Simulation summary

Crystal	Space group	Case	Method	Remark	Energy of substitution [eV]
tetragonal AgInSe₂	-	point defect As_{In}, 1-in-8 replacement	MACE-MPA-0 (machine-learned potential)	-	1.83
MgCu₂SiSe₄	Pmn2₁	point defect Au_{Cu}, 1-in-8 replacement	PET-OMat-S (machine-learned potential)	-	0.54
ZrS₃	P2₁/m	point defect Zn_{S} (site 2 of 3), 1-in-36 replacement	rVV10	doubtful: the k-mesh, or the interpolation on it, may be too coarse	0.56
4H-ZnS	P6₃mc	point defect I_{S} (site 2 of 2), 1-in-16 replacement	DFT-PBEsol	doubtful: the cell, or its vacuum, may be too small for this result	2.53
Sm2Ru2O7	Fd-3m	N substituting for O (next to 4 Sm), 1 in 28	SevenNet-0 (machine-learned potential)	-	4.53
delta-WN	P-6m2	Cd substituting for W, 1 in 18	r²SCAN-L	doubtful: it includes the strain energy of another functional's geometry	0.36
PdAgZn₂	Fm-3m	point defect Cu_{Pd}, 1-in-8 replacement	DFT-PBEsol	-	1.01
InAlO₃	R3	point defect Sn_{Al} (site 2 of 2), 1-in-8 replacement	BEEF-vdW	doubtful: the cell isn't fully relaxed	4.83